Within r2SCAN on r2SCAN+rVV10 geometries, a C atom (in C13H17HfO; bonded to 3 H and C; 3.1 Å above the adsorbate-free surface's top heavy atom) of reacted Hf(MeCp)2Me(OMe) (split into C13H17HfO (on O) and CH3 (on Ru)) on O(2×2)/Ru(0001) surface with hcp-site O at 1/4 ML coverage (θ = 0.57 nm⁻²) (remark: other products may be lower) is found to have a Bader atomic charge q(C) in the electronic ground state of -0.03 e, a C Bader charge (core-hole state, incl. hole charge) of -1.14 e and an increase in the adsorbate's Bader electron population with the core hole (an overestimate of the charge transfer) of 0.32.
Within LAK on r2SCAN geometries, F-43m AlSb containing 5.4×10²⁰ cm⁻³ of Mg_Al defects (3.12% of Al sites) (neutral dopants in a periodic supercell, lattice constants fixed at the undoped r2SCAN+rVV10 values, without SOC) (remark: not checked against measurements) is found to have an energy difference between the valence band edge and the Fermi level (Ev − EF) of 0.165 eV and a CBM position above EF of 1.783 eV.
A defect pair of a vacant O site and Zr-site Si in baddeleyite (ZrO2) (charge -1, spin 1/2, on the O site with 3 Zr at a mean 2.09 Å, about C1 symmetry, nucleus: Si with 2 O at 1.69 to 1.72 Å and 1 Zr at 2.77 Å, part of the defect and with the most spin) was studied in DD-PBE0 on HSE06 geometries (remark: the isotropic part lacks core polarization), where its Fermi-contact hyperfine coupling a for silicon-29 equals -689 MHz and its anisotropic HF interaction constant b for ²⁹Si (defined by A∥ = a + 2b) equals -59.4 MHz.
the vapor-phase protolysis InCp + HCl → InCl + C5H6 was studied in transition-state theory with Eckart tunneling on PBE0-D3(BJ)//ωB97X-D3(BJ) (remark: the same calculation in ωB97M-V missed its lab check on rates), where its log10 k_HPL at 100 °C (k in cm³/molecule/s) equals -15.9, its log10 k_HPL at 200 °C (k in cm³/molecule/s) equals -15.2, its log10 k_HPL at 300 °C (k in cm³/molecule/s) equals -14.8 and its log10 k_HPL at 400 °C (k in cm³/molecule/s) equals -14.4.